Computed values

Q: What does rVV10 give for cubic Nb4C3N (Pm-3m) (remark: doubtful: the cell and its end members may not have kept one structure)?
A: The formation energy referenced to the Fm-3m phases of NbC and NbN is -16.67 meV per atom.